## TlCdAsCl6 [P312, No. 149]
PBEsol results
heat of formation: -0.93 eV/atom

## Ba2SSe [P4/mmm, No. 123]
r²SCAN results
ρ: 4.579 g/cm³
average distance from each atom to its closest neighbor: 3.270 angstrom
unit-cell parameter a: 4.625 angstrom
cell parameter along the c axis: 6.541 angstrom
average of the 6 shortest interatomic distances from the Ba site: 3.270 angstrom